First-principles data

PBE0-D3(BJ)//ωB97X-D3(BJ) run on gas-phase ion-pair formation e⁻ + RuCpEt(CO) → RuEt(CO)⁺ (rearranged) + Cp⁻ + e⁻ (remark: not checked against measurements; a ground state's spin is unsure) finished: thermochemical onset at 0 K = 9.31 eV